Task: estimate the DFT (r2SCAN) result for an ordered alloy with indium at a site fraction x = 1/16 on the copper sublattice of Cu (Fm-3m, cubic) (Cu15In, neutral, Im-3m symmetry) (remark: good to about 1 Å³).
Answer: volume change per In atom (from the pure host) 9.9 Å³